HfZrTiSiS8 (space group I-4) by DFT-PBEsol -> volume 18.8 Å³/atom